r²SCAN's bands fitted to HSE06's (without spin-orbit coupling) predicts that ordered ZrSe₁.₅S₁.₅ in Pm, #6 (temperature: 300, bands: hse06, doping: 19) has a band gap of the bands used, in HSE06, negative for an overlap of 1.12 eV.